crystal; space group; functional; D(EF) [per eV per atom]
Cu₂RhZr; I4/mmm; r2SCAN; 0.33